First-principles data

Formula  Space group  Method  Result
AgLa$_2$Si  Amm2  DFT-r2SCAN  cell volume per atom 27.8 A^3/atom
Ba$_3$Pd$_4$Sn$_2$  C2/m  DFT-r2SCAN  Ba 5d PDOS at E$_F$ (states/eV/Ba atom) 0.50; Pd 4d PDOS at E$_F$ (states/eV/Pd atom) 0.32; Sn 5s PDOS at E$_F$ (states/eV/Sn atom) 0.043; Sn 5p PDOS at E$_F$ (states/eV/Sn atom) 1.02